[SevenNet-l3i5 (machine-learned potential)] Sr3Ni (P6_322, No. 182): arithmetic mean of the Voigt and Reuss shear moduli = 6.81 GPa, Hill-averaged Young's modulus = 18.07 GPa, C11 = 24.70 GPa, C12 = 12.77 GPa, C13 = 13.10 GPa, C33 = 29.30 GPa
[HSE06] Sn2Si5CGe6 (P1, No. 1), neutral Cu_i defect, cell size N_atoms = 28: theoretical energy gap between occupied and unoccupied states = 0.095 eV, total spin moment per cell = 1 μ_B, maximum atom-resolved spin moment = 0.113 μ_B
[PBEsol] Fe10Si (C2/m, No. 12): mean density of states in a window of roughly ±0.4 eV centred on E_F = 0.901 states/eV per atom, degree of spin polarisation around E_F = 24.96 %, arithmetic mean of the Voigt and Reuss shear moduli = 103.5 GPa, Hill-averaged Young's modulus = 268.4 GPa, maximum atom-resolved spin moment = 2.219 μ_B, ν_VRH = 0.297
[HSE06+D3] TiSn3S7Se (Pm, No. 6): theoretical energy band gap = 0.9 eV
[LDA] In3Al5PAs7 (Cm), neutral Al-on-As antisite (site 7 of 7), 48-atom cell, from the pure elements (remark: doubtful: it includes the strain energy of another functional's geometry): formation enthalpy = 3.5 eV
[r2SCAN] SrMg2InSn (I4mm), La substituting for Sr, 1 in 9: lattice parameter along the a axis = 4.701 Å, cell parameter along the c axis = 12.58 Å, average bond length at the dopant site (16 nearest neighbors) = 3.754 Å, per-atom volume change ΔV/V_0 = -0.571 %
[r2SCAN] Nb4GaC2 (R-3m, No. 166), neutral Ga_C defect, cell size N_atoms = 28: average nearest-neighbor outward relaxation at the defect site = 0.194 Å, maximum change in position of a host atom = 0.218 Å
[PBEsol] SmCd2, (10-10)-oriented film, about 9 Å thick, with indium in place of the outermost cadmium: magnetic moment = 2.0 μ_B/atom
[PBEsol] Sr2Zn6Sn3 (P31m, No. 157), neutral Sr_Sn defect, cell size N_atoms = 33: mean density of states in a window of roughly ±0.4 eV centred on E_F = 0.291 states/eV per atom
[HSE06] Zr4SnC2Se (P-6m2, No. 187): theoretical energy band gap = 0.0 eV
[LDA] Rb2CaZn2S4 (C2/m, No. 12): theoretical energy band gap = 2.3 eV
[HSE06] Y2HfZrN4 (P2/m, No. 10), neutral Hf_Zr defect, pure-element reservoirs, 64-atom supercell (remark: doubtful: it includes the strain energy of another functional's geometry): formation enthalpy = 0.0 eV